formula, space group, system, method, work function Φ [eV]
tetragonal Ta₄NiGa, "P4/mcc, no. 124", "(101) slab, spin-restricted", r2SCAN meta-GGA, 4.3
rhombohedral Sc₃Fe₇B₂, "R3̄m, no. 166", (0001) slab, r2SCAN meta-GGA, 3.1
rhombohedral Nb₃O, "R3̄c, no. 167", (101̄4) slab, r2SCAN meta-GGA, 3.6
Ti5Sn, P21/m, (001) surface, r2SCAN meta-GGA, 4.2
rhombohedral Zr₄CN₃, "R3̄m, no. 166", (011̄5) slab, r2SCAN meta-GGA, 3.0
orthorhombic YMoC₂, "Pnma, no. 62", (001) slab, r2SCAN meta-GGA, 4.4
tetragonal MgZr₃Zn₄, "I4/mmm, no. 139", (314) slab, r2SCAN meta-GGA, 3.8
orthorhombic Zr₄Zn₂O, "Pbam, no. 55", (041) slab, r2SCAN meta-GGA, 3.3
orthorhombic Fe₃Al₂Si₄, "Cmcm, no. 63", "(130) slab, spin-restricted", r2SCAN meta-GGA, 4.7
hexagonal Sr₂ZnGeSi₂, "P6₃/mmc, no. 194", (112̄8) slab, r2SCAN meta-GGA, 3.4
orthorhombic Y₆Ni₂Rh, "Immm, no. 71", "(011) slab, spin-restricted", r2SCAN meta-GGA, 3.2
hexagonal Ca₅Sb₃, "P6₃/mcm, no. 193", (112̄2) slab, DFT (PBEsol), 3.1